Computed values

PBE run on orthorhombic Co2NiRuSi8 in Pmm2, #25 (remark: doubtful: the cell and its end members may not have kept one structure) finished: energy of mixing from CoNiSi4 and CoRuSi4 in the Pmmn structure = 12.83 meV/atom